Relaxed structures from a DFT study of an Al vacancy near the interface of pseudomorphic Al0.5Ga0.5N on GaN(0001)

They can include metastable forms and reference structures, such as a clean host or a free molecule. Learned potentials proposed many of the starting structures, and made any amorphous part.

A periodic cell (Al39Ga120N160, charge +4, net moment 1 μB), relaxed in r2SCAN:
319
Lattice="12.7344 0 0 0 11.0283 0 0 0 25.6158" pbc="T T T"
N 5.92 7.41 0.224
N 3.162 1.823 0.666
N 6.358 1.827 0.723
N 9.535 1.806 0.66
N 12.721 1.83 0.714
N 1.573 4.586 0.678
N 7.94 4.56 0.672
N 11.129 4.587 0.713
N 3.115 7.354 0.732
N 9.547 7.352 0.706
N 12.715 7.352 0.665
N 1.573 10.108 0.712
N 4.729 10.124 0.67
N 7.944 10.081 0.677
N 11.121 10.093 0.661
N 4.753 4.535 0.751
Ga 6.323 9.232 1.266
Ga 1.573 0.917 1.367
Ga 7.948 0.937 1.379
Ga 11.138 0.899 1.351
Ga 4.747 0.954 1.38
Ga 3.129 3.639 1.372
Ga 9.576 3.617 1.357
Ga 6.356 3.654 1.397
Ga 12.727 3.662 1.363
Ga 4.627 6.335 1.361
Ga 8.21 6.253 1.432
Ga 1.529 6.404 1.37
Ga 11.183 6.413 1.367
Ga 3.129 9.183 1.4
Ga 9.571 9.175 1.385
Ga 12.713 9.179 1.357
N 6.351 9.148 3.194
N 1.582 0.909 3.302
N 4.763 0.903 3.3
N 7.946 0.896 3.297
N 11.129 0.904 3.29
N 3.166 3.659 3.305
N 6.359 3.657 3.317
N 9.536 3.657 3.292
N 12.722 3.666 3.301
N 1.573 6.418 3.302
N 4.766 6.419 3.264
N 7.949 6.412 3.282
N 11.13 6.422 3.299
N 3.168 9.179 3.31
N 9.54 9.178 3.299
N 12.719 9.178 3.295
Ga 6.346 7.337 3.931
Ga 4.764 10.091 3.941
Ga 7.941 10.085 3.937
Ga 3.165 1.823 3.971
Ga 6.354 1.816 3.969
Ga 9.546 1.816 3.962
Ga 12.722 1.828 3.956
Ga 1.575 4.579 3.967
Ga 4.759 4.571 3.959
Ga 7.948 4.552 3.98
Ga 11.135 4.579 3.959
Ga 3.162 7.339 3.958
Ga 12.724 7.345 3.967
Ga 9.559 7.351 3.973
Ga 1.57 10.105 3.964
Ga 11.139 10.105 3.963
N 3.178 1.825 5.902
N 6.36 1.825 5.898
N 9.54 1.825 5.895
N 12.725 1.827 5.894
N 1.584 4.584 5.901
N 4.768 4.587 5.891
N 7.952 4.585 5.901
N 11.132 4.584 5.895
N 3.179 7.339 5.888
N 6.36 7.341 5.862
N 9.541 7.341 5.895
N 12.725 7.343 5.9
N 1.583 10.099 5.898
N 4.776 10.092 5.875
N 7.943 10.092 5.872
N 11.132 10.099 5.896
Ga 4.768 0.903 6.546
Ga 7.95 0.903 6.546
Ga 11.136 0.909 6.55
Ga 1.584 6.422 6.549
Ga 4.769 6.423 6.544
Ga 7.949 6.425 6.546
Ga 3.178 9.18 6.542
Ga 6.359 9.175 6.543
Ga 9.54 9.183 6.546
Ga 1.582 0.909 6.552
Ga 3.175 3.666 6.55
Ga 6.356 3.664 6.553
Ga 9.547 3.663 6.553
Ga 12.726 3.664 6.55
Ga 11.137 6.42 6.553
Ga 12.726 9.181 6.552
N 1.588 0.913 8.494
N 4.772 0.908 8.487
N 7.954 0.908 8.488
N 11.138 0.913 8.49
N 3.182 3.67 8.49
N 6.362 3.668 8.493
N 9.546 3.669 8.491
N 12.73 3.67 8.493
N 1.59 6.428 8.489
N 4.774 6.428 8.486
N 7.952 6.428 8.485
N 11.137 6.427 8.493
N 3.182 9.184 8.486
N 6.363 9.181 8.482
N 9.544 9.184 8.488
N 12.73 9.184 8.491
Ga 3.182 1.832 9.132
Ga 6.362 1.828 9.134
Ga 9.547 1.83 9.133
Ga 12.73 1.832 9.136
Ga 1.59 4.59 9.132
Ga 4.771 4.59 9.136
Ga 7.956 4.59 9.132
Ga 11.138 4.588 9.136
Ga 3.181 7.347 9.134
Ga 6.364 7.347 9.135
Ga 9.545 7.346 9.135
Ga 12.733 7.347 9.133
Ga 1.589 10.102 9.134
Ga 4.774 10.102 9.133
Ga 7.953 10.101 9.136
Ga 11.139 10.104 9.132
N 3.188 1.837 11.082
N 6.365 1.834 11.088
N 9.551 1.836 11.082
N 12.733 1.835 11.087
N 1.595 4.594 11.08
N 4.774 4.594 11.087
N 7.961 4.596 11.081
N 11.141 4.591 11.087
N 3.184 7.35 11.087
N 9.547 7.349 11.087
N 0.003 7.351 11.081
N 6.37 7.353 11.084
N 1.592 10.105 11.086
N 4.779 10.107 11.083
N 7.955 10.105 11.089
N 11.144 10.107 11.081
Ga 1.595 0.918 11.712
Ga 4.774 0.915 11.726
Ga 7.96 0.918 11.715
Ga 11.142 0.917 11.721
Ga 0.003 3.676 11.712
Ga 3.182 3.674 11.722
Ga 6.369 3.676 11.711
Ga 9.549 3.674 11.722
Ga 1.592 6.43 11.722
Ga 4.778 6.433 11.716
Ga 7.957 6.431 11.726
Ga 11.146 6.432 11.711
Ga 0 9.187 11.721
Ga 3.187 9.19 11.716
Ga 6.365 9.187 11.729
Ga 9.552 9.19 11.714
N 1.629 0.941 13.668
N 4.749 0.902 13.698
N 7.994 0.939 13.674
N 11.117 0.905 13.689
N 0.038 3.698 13.667
N 3.158 3.662 13.691
N 6.403 3.697 13.668
N 9.524 3.662 13.69
N 1.568 6.418 13.69
N 7.931 6.419 13.698
N 4.814 6.456 13.675
N 11.18 6.455 13.666
N 3.222 9.212 13.674
N 6.34 9.175 13.703
N 9.585 9.213 13.673
N 12.71 9.175 13.689
Ga 0.007 1.843 14.271
Al 3.188 1.844 14.263
Ga 6.372 1.845 14.272
Al 9.559 1.842 14.259
Al 1.599 4.599 14.263
Ga 4.781 4.598 14.272
Al 7.964 4.596 14.261
Ga 11.15 4.598 14.269
Al 0.008 7.356 14.26
Ga 3.188 7.356 14.273
Al 6.373 7.356 14.27
Ga 9.56 7.354 14.268
Ga 1.597 10.115 14.272
Al 4.78 10.113 14.271
Ga 7.964 10.114 14.276
Al 11.152 10.115 14.258
N 3.158 1.831 16.169
N 9.528 1.826 16.162
N 0.039 1.863 16.239
N 6.403 1.867 16.245
N 1.571 4.584 16.169
N 4.812 4.621 16.243
N 7.934 4.579 16.168
N 11.183 4.618 16.237
N 6.344 7.344 16.189
N 12.715 7.34 16.164
N 3.221 7.376 16.245
N 9.593 7.374 16.239
N 1.631 10.136 16.242
N 4.753 10.097 16.191
N 11.122 10.099 16.161
N 7.993 10.133 16.263
Al 1.603 0.931 16.788
Ga 4.773 0.935 16.785
Al 7.972 0.943 16.778
Ga 11.148 0.924 16.785
Al 0.015 3.685 16.786
Ga 3.185 3.684 16.796
Al 6.375 3.691 16.791
Ga 9.558 3.679 16.784
Ga 1.594 6.435 16.793
Al 4.779 6.438 16.786
Ga 7.972 6.428 16.779
Al 11.163 6.439 16.781
Ga 0.004 9.193 16.784
Al 3.186 9.194 16.788
Ga 6.368 9.194 16.791
Al 9.576 9.197 16.773
N 1.639 0.953 18.697
N 8.005 0.969 18.692
N 0.05 3.708 18.693
N 6.403 3.713 18.706
N 4.815 6.459 18.7
N 11.198 6.461 18.687
N 3.218 9.213 18.702
N 9.613 9.218 18.683
N 4.748 0.925 18.769
N 11.123 0.911 18.76
N 3.168 3.678 18.779
N 9.536 3.667 18.76
N 1.58 6.427 18.774
N 7.952 6.414 18.761
N 12.717 9.181 18.761
N 6.348 9.184 18.854
Ga 8.033 10.156 19.241
Ga 0.017 1.857 19.308
Al 3.181 1.86 19.317
Ga 6.38 1.863 19.309
Al 9.571 1.855 19.308
Al 1.597 4.605 19.317
Ga 4.789 4.615 19.335
Al 7.974 4.589 19.305
Ga 11.167 4.608 19.305
Al 6.383 7.309 19.266
Al 0.013 7.361 19.308
Ga 3.202 7.361 19.323
Ga 9.588 7.36 19.288
Ga 1.598 10.131 19.306
Al 4.737 10.145 19.274
Al 11.166 10.123 19.304
N 3.159 1.845 21.229
N 9.528 1.826 21.216
N 1.569 4.588 21.224
N 7.936 4.574 21.211
N 6.37 7.329 21.22
N 12.721 7.343 21.215
N 4.735 10.114 21.229
N 11.123 10.101 21.211
N 0.04 1.869 21.287
N 6.404 1.875 21.299
N 11.187 4.623 21.285
N 3.251 7.382 21.331
N 9.61 7.386 21.268
Ga 6.39 9.209 21.34
N 1.635 10.145 21.288
N 8.023 10.151 21.289
N 4.825 4.671 21.352
Al 1.599 0.941 21.838
Ga 11.152 0.926 21.83
Ga 4.771 0.954 21.826
Al 7.973 0.954 21.822
Al 0.014 3.688 21.843
Ga 3.184 3.704 21.846
Ga 9.565 3.68 21.826
Ga 1.594 6.434 21.831
Ga 7.998 6.429 21.787
Al 11.172 6.439 21.829
Ga 0.006 9.193 21.82
Al 3.176 9.203 21.836
Al 9.589 9.194 21.811
Al 6.383 3.7 21.853
Al 4.825 6.493 21.878
N 1.631 0.96 23.748
N 7.995 0.963 23.739
N 0.046 3.704 23.749
N 8.201 6.259 23.712
N 11.207 6.453 23.739
N 3.175 9.217 23.746
N 9.623 9.202 23.729
N 4.729 0.934 23.806
N 11.116 0.894 23.808
N 9.541 3.647 23.804
N 3.167 3.708 23.822
N 6.404 3.699 23.767
N 1.561 6.416 23.807
N 12.705 9.164 23.797
N 4.909 6.565 23.921
Ga 6.364 1.846 24.404
Ga 0.003 1.86 24.383
Al 3.145 1.9 24.391
Al 9.595 1.864 24.382
Al 7.978 4.518 24.4
Al 1.583 4.602 24.4
Ga 11.165 4.6 24.376
Al -0.001 7.353 24.386
Ga 3.063 7.409 24.437
Ga 9.621 7.36 24.384
Al 11.197 10.117 24.384
Ga 1.522 10.15 24.384
Ga 4.801 4.558 24.45
Al 4.418 10.303 24.503
Ga 8.297 10.29 24.463
N 5.738 7.486 24.583

A periodic cell (Al39Ga120N160, charge +4, net moment 1 μB), relaxed in r2SCAN:
319
Lattice="12.7344 0 0 0 11.0283 0 0 0 25.6158" pbc="T T T"
N 6.812 7.403 0.242
N 4.784 10.086 0.641
N 0.015 1.832 0.713
N 3.193 1.811 0.659
N 6.376 1.83 0.722
N 9.565 1.825 0.664
N 7.979 4.536 0.707
N 1.604 4.589 0.668
N 4.794 4.566 0.713
N 11.16 4.589 0.723
N 0.017 7.355 0.664
N 3.192 7.357 0.707
N 9.624 7.354 0.733
N 1.613 10.1 0.706
N 7.997 10.123 0.704
N 11.159 10.107 0.664
Ga 6.391 9.235 1.266
Ga 1.595 0.911 1.363
Ga 4.782 0.939 1.372
Ga 11.159 0.912 1.352
Ga 7.983 0.961 1.385
Ga 3.15 3.625 1.355
Ga 9.592 3.639 1.372
Ga 0.017 3.664 1.363
Ga 6.387 3.658 1.396
Ga 4.525 6.265 1.447
Ga 8.113 6.327 1.359
Ga 1.552 6.41 1.355
Ga 11.208 6.412 1.381
Ga 0.009 9.182 1.356
Ga 3.171 9.177 1.39
Ga 9.614 9.184 1.395
N 6.377 9.15 3.195
N 1.603 0.909 3.297
N 4.786 0.898 3.292
N 7.969 0.906 3.304
N 11.151 0.908 3.292
N 0.015 3.668 3.3
N 3.194 3.66 3.29
N 6.377 3.659 3.317
N 9.563 3.66 3.304
N 1.604 6.422 3.291
N 4.785 6.417 3.294
N 7.969 6.418 3.263
N 11.161 6.422 3.309
N 0.01 9.18 3.293
N 3.195 9.18 3.303
N 9.566 9.182 3.307
Ga 6.39 7.338 3.933
Ga 4.791 10.088 3.94
Ga 7.969 10.091 3.937
Ga 0.009 1.83 3.954
Ga 3.187 1.82 3.963
Ga 6.377 1.818 3.969
Ga 9.569 1.823 3.968
Ga 1.599 4.582 3.962
Ga 4.785 4.553 3.978
Ga 7.975 4.572 3.964
Ga 11.159 4.58 3.963
Ga 0.011 7.347 3.967
Ga 9.572 7.341 3.958
Ga 3.172 7.353 3.976
Ga 1.593 10.107 3.96
Ga 11.162 10.108 3.965
N 0.006 1.829 5.893
N 3.192 1.827 5.895
N 6.373 1.827 5.898
N 9.555 1.826 5.9
N 1.6 4.586 5.896
N 4.781 4.586 5.9
N 7.965 4.588 5.894
N 11.149 4.585 5.898
N 0.009 7.344 5.899
N 3.191 7.343 5.897
N 6.373 7.343 5.864
N 9.555 7.341 5.888
N 1.6 10.1 5.894
N 4.79 10.094 5.874
N 7.957 10.094 5.872
N 11.149 10.101 5.897
Ga 1.596 0.911 6.549
Ga 4.782 0.905 6.545
Ga 7.964 0.904 6.546
Ga 0.006 3.666 6.549
Ga 9.558 3.667 6.55
Ga 4.784 6.426 6.547
Ga 7.964 6.425 6.544
Ga 11.149 6.423 6.549
Ga 3.192 9.185 6.546
Ga 6.374 9.177 6.543
Ga 9.554 9.181 6.541
Ga 11.15 0.911 6.55
Ga 3.186 3.665 6.553
Ga 6.376 3.665 6.553
Ga 1.596 6.422 6.553
Ga 0.007 9.183 6.551
N 1.594 0.914 8.492
N 4.778 0.91 8.486
N 7.96 0.909 8.488
N 11.144 0.914 8.49
N 0.002 3.671 8.492
N 3.187 3.67 8.491
N 6.369 3.67 8.493
N 9.551 3.671 8.489
N 1.595 6.428 8.491
N 4.78 6.429 8.487
N 7.958 6.43 8.484
N 11.142 6.429 8.491
N 0.002 9.186 8.491
N 3.188 9.186 8.488
N 6.369 9.182 8.482
N 9.55 9.185 8.485
Ga 0 1.833 9.135
Ga 3.187 1.832 9.132
Ga 6.368 1.83 9.134
Ga 9.552 1.833 9.131
Ga 1.594 4.59 9.133
Ga 4.776 4.59 9.135
Ga 7.962 4.592 9.132
Ga 11.143 4.59 9.133
Ga 0.002 7.349 9.132
Ga 3.185 7.348 9.134
Ga 6.37 7.348 9.135
Ga 9.55 7.348 9.133
Ga 1.593 10.104 9.134
Ga 4.78 10.103 9.133
Ga 7.959 10.102 9.135
Ga 11.144 10.105 9.131
N 3.185 1.838 11.081
N 6.363 1.835 11.087
N 9.548 1.838 11.081
N 12.729 1.836 11.085
N 1.592 4.595 11.081
N 4.771 4.595 11.086
N 7.958 4.598 11.081
N 11.137 4.593 11.084
N -0.001 7.352 11.08
N 3.181 7.351 11.087
N 6.367 7.354 11.083
N 9.544 7.351 11.086
N 1.589 10.106 11.086
N 4.777 10.109 11.082
N 7.953 10.106 11.088
N 11.14 10.109 11.08
Ga 1.59 0.92 11.71
Ga 4.771 0.917 11.724
Ga 7.958 0.919 11.714
Ga 11.137 0.918 11.721
Ga 3.179 3.675 11.721
Ga 6.366 3.677 11.71
Ga 9.546 3.675 11.721
Ga 12.732 3.677 11.711
Ga 1.587 6.432 11.72
Ga 4.775 6.434 11.715
Ga 7.954 6.432 11.725
Ga 11.14 6.433 11.71
Ga 3.183 9.191 11.714
Ga 6.363 9.189 11.728
Ga 9.549 9.191 11.714
Ga 12.729 9.189 11.72
N 1.616 0.942 13.664
N 4.739 0.904 13.695
N 7.985 0.939 13.674
N 11.105 0.906 13.69
N 0.023 3.699 13.665
N 3.147 3.663 13.689
N 6.393 3.698 13.666
N 9.513 3.663 13.69
N 1.554 6.42 13.689
N 7.92 6.421 13.697
N 4.803 6.456 13.674
N 11.166 6.455 13.665
N 3.211 9.214 13.672
N 6.331 9.176 13.702
N 9.574 9.213 13.673
N 12.696 9.177 13.688
Al 3.175 1.843 14.257
Ga 6.362 1.846 14.27
Al 9.547 1.845 14.262
Ga 12.728 1.844 14.269
Al 1.584 4.599 14.257
Ga 4.77 4.597 14.27
Al 7.954 4.599 14.261
Ga 11.136 4.6 14.272
Ga 3.175 7.356 14.269
Al 6.362 7.357 14.269
Ga 9.547 7.356 14.27
Al 12.726 7.357 14.259
Ga 1.583 10.116 14.266
Al 4.77 10.114 14.267
Ga 7.954 10.115 14.278
Al 11.137 10.116 14.26
N 3.14 1.827 16.161
N 9.511 1.832 16.167
N 0.019 1.864 16.237
N 6.389 1.868 16.243
N 1.547 4.583 16.16
N 4.797 4.617 16.242
N 7.919 4.585 16.166
N 11.16 4.621 16.243
N 6.326 7.345 16.188
N 12.688 7.341 16.163
N 3.2 7.376 16.239
N 9.572 7.376 16.242
N 1.609 10.136 16.235
N 4.738 10.099 16.184
N 11.101 10.1 16.165
N 7.978 10.134 16.267
Al 1.582 0.931 16.782
Ga 4.757 0.938 16.778
Al 7.957 0.943 16.781
Ga 11.128 0.926 16.788
Ga 3.161 3.68 16.781
Al 6.365 3.691 16.789
Ga 9.535 3.684 16.795
Al 12.726 3.686 16.784
Ga 1.567 6.434 16.78
Al 4.759 6.438 16.779
Ga 7.953 6.431 16.783
Al 11.137 6.442 16.789
Al 3.167 9.199 16.774
Ga 6.351 9.196 16.789
Al 9.556 9.195 16.782
Ga 12.717 9.194 16.783
N 1.612 0.951 18.689
N 7.987 0.968 18.697
N 0.02 3.708 18.691
N 6.4 3.713 18.704
N 4.785 6.455 18.691
N 11.158 6.466 18.701
N 3.193 9.222 18.682
N 9.588 9.212 18.699
N 4.73 0.929 18.76
N 11.097 0.915 18.766
N 3.133 3.669 18.756
N 9.504 3.678 18.778
N 1.538 6.424 18.755
N 7.922 6.421 18.768
N 12.69 9.182 18.76
N 6.325 9.185 18.853
Ga 8.008 10.156 19.249
Al 3.156 1.855 19.304
Ga 6.362 1.864 19.307
Al 9.547 1.862 19.317
Ga 12.73 1.857 19.307
Al 1.57 4.604 19.306
Ga 4.762 4.592 19.294
Al 7.948 4.61 19.334
Ga 11.142 4.61 19.312
Al 6.348 7.311 19.262
Ga 3.157 7.366 19.284
Ga 9.547 7.359 19.318
Al 12.715 7.362 19.307
Ga 1.574 10.13 19.3
Al 4.713 10.149 19.261
Al 11.141 10.125 19.309
N 3.133 1.83 21.213
N 9.503 1.844 21.227
N 1.542 4.588 21.213
N 6.305 7.33 21.22
N 12.677 7.344 21.214
N 4.706 10.121 21.212
N 11.096 10.107 21.216
N 0.021 1.87 21.287
N 6.39 1.876 21.298
N 4.793 4.614 21.273
N 7.906 4.63 21.269
N 11.162 4.627 21.293
N 3.186 7.389 21.262
N 9.549 7.381 21.326
Ga 6.351 9.21 21.338
N 1.609 10.141 21.281
N 7.992 10.149 21.303
Al 1.579 0.933 21.833
Ga 11.131 0.936 21.833
Ga 4.752 0.956 21.814
Al 7.955 0.956 21.83
Ga 3.154 3.686 21.823
Ga 9.537 3.702 21.844
Al 12.726 3.69 21.841
Ga 1.558 6.436 21.824
Al 4.733 6.436 21.769
Al 11.136 6.44 21.837
Al 3.154 9.195 21.814
Al 9.565 9.204 21.831
Ga 12.717 9.195 21.819
Al 6.356 3.701 21.851
Ga 7.912 6.481 21.87
N 4.548 6.312 23.649
N 1.621 0.941 23.744
N 7.996 0.975 23.745
N 0.027 3.707 23.748
N 11.175 6.457 23.746
N 3.19 9.204 23.727
N 9.633 9.22 23.744
N 4.73 0.934 23.797
N 11.103 0.919 23.81
N 3.128 3.662 23.801
N 6.398 3.707 23.765
N 9.498 3.709 23.82
N 1.532 6.418 23.802
N 12.698 9.167 23.797
N 7.846 6.505 23.985
Ga 0.004 1.862 24.382
Al 3.136 1.879 24.38
Ga 6.365 1.854 24.402
Al 9.585 1.901 24.39
Ga 4.763 4.548 24.387
Al 1.574 4.603 24.383
Ga 11.157 4.604 24.393
Al 0 7.356 24.384
Ga 3.126 7.367 24.384
Ga 9.677 7.406 24.439
Ga 1.532 10.129 24.377
Al 11.206 10.143 24.389
Al 7.935 4.555 24.458
Al 4.415 10.305 24.487
Ga 8.303 10.307 24.481
N 6.99 7.444 24.6

A periodic cell (Al39Ga120N160, charge +4, net moment 1 μB), relaxed in r2SCAN:
319
Lattice="12.7344 0 0 0 11.0283 0 0 0 25.6158" pbc="T T T"
N 6.506 7.438 0.349
N 0.017 1.847 0.714
N 3.2 1.839 0.661
N 6.379 1.853 0.716
N 9.56 1.861 0.668
N 1.599 4.596 0.667
N 4.789 4.601 0.694
N 7.957 4.616 0.684
N 11.152 4.609 0.719
N 0.021 7.358 0.662
N 3.198 7.364 0.691
N 9.593 7.385 0.723
N 1.616 10.112 0.71
N 4.794 10.105 0.682
N 8.005 10.141 0.723
N 11.166 10.126 0.672
Ga 4.778 6.436 1.265
Ga 8.039 6.432 1.325
Ga 6.407 9.265 1.325
Ga 1.6 0.93 1.366
Ga 4.781 0.932 1.358
Ga 11.151 0.933 1.351
Ga 7.993 0.958 1.376
Ga 0.003 3.678 1.364
Ga 3.147 3.66 1.371
Ga 6.408 3.676 1.391
Ga 9.569 3.682 1.357
Ga 1.568 6.408 1.372
Ga 11.18 6.438 1.373
Ga 0.009 9.198 1.355
Ga 3.201 9.229 1.389
Ga 9.601 9.223 1.387
N 4.817 6.458 3.196
N 7.963 6.454 3.248
N 6.386 9.186 3.247
N 1.609 0.929 3.298
N 4.788 0.924 3.29
N 7.971 0.932 3.303
N 11.152 0.932 3.292
N 0.014 3.687 3.299
N 3.197 3.686 3.291
N 6.38 3.687 3.302
N 9.558 3.69 3.292
N 1.609 6.439 3.292
N 11.16 6.445 3.302
N 0.014 9.198 3.292
N 3.2 9.199 3.301
N 9.572 9.206 3.308
Ga 4.79 4.612 3.931
Ga 7.975 4.61 3.948
Ga 3.205 7.359 3.931
Ga 6.387 7.365 3.938
Ga 9.568 7.367 3.947
Ga 4.795 10.116 3.948
Ga 7.978 10.12 3.948
Ga 0.01 1.847 3.953
Ga 3.197 1.842 3.96
Ga 6.378 1.842 3.96
Ga 9.566 1.851 3.959
Ga 1.599 4.6 3.961
Ga 11.155 4.603 3.955
Ga 0.014 7.367 3.961
Ga 1.599 10.12 3.957
Ga 11.164 10.127 3.96
N 0.011 1.845 5.892
N 3.196 1.846 5.894
N 6.375 1.848 5.894
N 9.559 1.847 5.896
N 1.602 4.602 5.894
N 4.784 4.613 5.868
N 7.967 4.609 5.883
N 11.151 4.602 5.893
N 0.013 7.36 5.895
N 3.202 7.354 5.869
N 6.375 7.359 5.87
N 9.557 7.358 5.884
N 1.604 10.115 5.893
N 4.791 10.114 5.882
N 7.964 10.115 5.884
N 11.154 10.117 5.896
Ga 1.601 0.927 6.545
Ga 4.785 0.925 6.544
Ga 7.967 0.926 6.543
Ga 11.152 0.928 6.544
Ga 0.008 3.682 6.545
Ga 3.196 3.686 6.539
Ga 6.374 3.689 6.536
Ga 9.558 3.686 6.542
Ga 1.606 6.44 6.539
Ga 4.787 6.442 6.541
Ga 7.967 6.442 6.54
Ga 11.151 6.44 6.542
Ga 0.011 9.198 6.546
Ga 3.196 9.194 6.535
Ga 6.378 9.196 6.541
Ga 9.559 9.197 6.539
N 1.598 0.923 8.491
N 4.78 0.921 8.487
N 7.962 0.923 8.489
N 11.147 0.925 8.488
N 0.005 3.682 8.491
N 3.192 3.683 8.484
N 6.369 3.683 8.483
N 9.552 3.683 8.486
N 1.601 6.439 8.484
N 4.781 6.438 8.485
N 7.961 6.439 8.484
N 11.146 6.439 8.488
N 0.006 9.195 8.489
N 3.191 9.192 8.483
N 6.372 9.192 8.484
N 9.553 9.195 8.486
Ga 0.003 1.842 9.13
Ga 3.19 1.844 9.127
Ga 6.37 1.844 9.128
Ga 9.555 1.844 9.126
Ga 1.599 4.601 9.128
Ga 4.779 4.6 9.133
Ga 7.962 4.602 9.129
Ga 11.145 4.599 9.128
Ga 0.007 7.357 9.127
Ga 3.189 7.356 9.132
Ga 6.372 7.357 9.132
Ga 9.553 7.356 9.129
Ga 1.598 10.112 9.129
Ga 4.781 10.112 9.129
Ga 7.961 10.112 9.13
Ga 11.147 10.115 9.126
N 3.187 1.843 11.081
N 6.364 1.842 11.085
N 9.552 1.841 11.078
N 12.732 1.838 11.085
N 1.596 4.599 11.083
N 4.773 4.598 11.09
N 7.958 4.6 11.083
N 11.139 4.596 11.083
N 0.004 7.354 11.08
N 3.184 7.352 11.089
N 6.367 7.354 11.085
N 9.545 7.352 11.085
N 1.593 10.108 11.086
N 4.778 10.11 11.084
N 7.954 10.109 11.086
N 11.144 10.112 11.077
Ga 1.593 0.922 11.706
Ga 4.774 0.92 11.717
Ga 7.96 0.923 11.707
Ga 11.139 0.92 11.718
Ga 0 3.679 11.706
Ga 3.183 3.678 11.723
Ga 6.366 3.68 11.714
Ga 9.548 3.676 11.717
Ga 1.591 6.435 11.723
Ga 4.776 6.436 11.719
Ga 7.954 6.435 11.726
Ga 11.143 6.435 11.706
Ga 3.185 9.191 11.714
Ga 6.365 9.188 11.726
Ga 9.552 9.194 11.707
Ga 12.731 9.191 11.716
N 1.619 0.937 13.665
N 4.742 0.899 13.69
N 7.986 0.938 13.667
N 11.106 0.902 13.69
N 0.025 3.695 13.665
N 3.152 3.659 13.702
N 6.39 3.695 13.68
N 9.514 3.658 13.689
N 1.559 6.418 13.701
N 7.919 6.417 13.704
N 4.801 6.45 13.686
N 11.168 6.451 13.664
N 3.211 9.203 13.678
N 6.333 9.167 13.704
N 9.579 9.21 13.665
N 12.697 9.173 13.688
Al 3.18 1.833 14.257
Ga 6.364 1.834 14.27
Al 9.547 1.839 14.261
Ga 12.729 1.838 14.266
Al 1.583 4.593 14.256
Ga 4.772 4.597 14.287
Al 7.957 4.593 14.259
Ga 11.137 4.596 14.268
Al 6.359 7.349 14.282
Ga 3.182 7.35 14.285
Ga 9.549 7.356 14.266
Al 12.725 7.354 14.256
Ga 1.584 10.11 14.266
Al 4.772 10.11 14.259
Ga 7.96 10.111 14.268
Al 11.138 10.111 14.26
N 3.144 1.808 16.165
N 6.391 1.848 16.246
N 9.51 1.82 16.169
N 0.02 1.853 16.238
N 1.544 4.569 16.163
N 7.922 4.572 16.166
N 11.16 4.612 16.242
N 6.315 7.325 16.213
N 12.686 7.333 16.162
N 9.573 7.372 16.239
N 1.61 10.123 16.239
N 4.737 10.092 16.166
N 7.986 10.126 16.241
N 11.101 10.089 16.168
N 4.796 4.614 16.288
N 3.208 7.363 16.286
Al 1.581 0.917 16.783
Ga 4.762 0.913 16.792
Al 7.961 0.919 16.791
Ga 11.127 0.914 16.79
Ga 3.15 3.654 16.771
Al 6.379 3.666 16.782
Ga 9.538 3.668 16.795
Al 12.72 3.672 16.784
Ga 1.553 6.418 16.77
Al 4.765 6.429 16.83
Ga 7.962 6.419 16.776
Al 11.133 6.433 16.786
Al 3.178 9.208 16.778
Ga 6.357 9.204 16.775
Al 9.549 9.192 16.791
Ga 12.716 9.186 16.786
N 1.608 0.934 18.693
N 7.993 0.932 18.706
N 0.013 3.692 18.692
N 6.418 3.676 18.698
N 11.154 6.449 18.699
N 3.21 9.237 18.694
N 9.576 9.206 18.708
N 4.739 0.891 18.779
N 11.098 0.901 18.767
N 3.117 3.626 18.755
N 9.502 3.659 18.779
N 1.514 6.401 18.753
N 7.937 6.407 18.756
N 6.337 9.19 18.757
N 12.691 9.168 18.765
N 4.786 6.441 18.869
Ga 4.766 4.471 19.237
Ga 3.068 7.408 19.235
Al 6.428 7.39 19.239
Al 3.162 1.805 19.315
Ga 6.378 1.818 19.32
Al 9.543 1.839 19.324
Ga 12.724 1.841 19.311
Al 1.559 4.577 19.306
Al 7.955 4.6 19.33
Ga 11.135 4.595 19.316
Ga 9.554 7.357 19.32
Al 12.692 7.35 19.313
Ga 1.571 10.123 19.311
Al 4.777 10.103 19.326
Ga 7.97 10.118 19.321
Al 11.132 10.113 19.316
Al 4.736 6.412 21.093
N 3.15 1.792 21.225
N 9.499 1.828 21.233
N 1.543 4.564 21.216
N 6.326 7.333 21.165
N 12.67 7.328 21.222
N 11.102 10.095 21.22
N 0.025 1.855 21.288
N 6.392 1.856 21.303
N 4.783 4.578 21.268
N 7.897 4.619 21.267
N 11.155 4.613 21.295
N 3.169 7.367 21.264
N 9.542 7.371 21.323
N 4.768 10.05 21.263
N 1.624 10.116 21.291
N 7.97 10.11 21.327
Al 1.58 0.912 21.836
Ga 4.773 0.895 21.846
Al 7.958 0.919 21.848
Ga 11.127 0.924 21.846
Ga 3.147 3.647 21.811
Al 6.357 3.678 21.833
Al 12.715 3.671 21.846
Ga 1.547 6.411 21.809
Al 11.117 6.428 21.845
Ga 7.895 6.478 21.839
Ga 6.378 9.12 21.838
Al 3.182 9.18 21.828
Ga 12.717 9.186 21.836
Ga 9.527 3.684 21.853
Al 9.563 9.203 21.851
N 1.614 0.931 23.739
N 0.016 3.707 23.748
N 6.391 3.699 23.744
N 11.128 6.456 23.749
N 3.236 9.19 23.738
N 4.774 0.811 23.823
N 7.998 0.924 23.752
N 11.099 0.932 23.813
N 3.122 3.607 23.791
N 9.451 3.726 23.823
N 1.515 6.393 23.789
N 9.629 9.24 23.751
N 12.704 9.169 23.81
N 7.72 6.678 23.953
N 6.463 8.872 23.954
Al 3.169 1.749 24.392
Ga 6.395 1.771 24.401
Al 9.546 1.874 24.396
Ga 12.727 1.858 24.388
Al 1.561 4.57 24.401
Al 7.892 4.626 24.444
Ga 11.127 4.602 24.396
Ga 9.607 7.441 24.424
Al 12.665 7.356 24.391
Al 4.78 10.023 24.442
Ga 1.556 10.148 24.39
Ga 8.077 10.133 24.425
Al 11.17 10.15 24.399
Ga 4.753 4.205 24.484
Ga 2.838 7.524 24.479
N 6.719 7.561 24.554
